* FeRh₂Ni (space group P6̄m2, No. 187): PBEsol (remark: doubtful) energy of formation 0.09 eV/atom
* ScAlN2 (space group P3m1): PBE (remark: doubtful: it includes the strain energy of another functional's geometry) energy of formation -1.41 eV/atom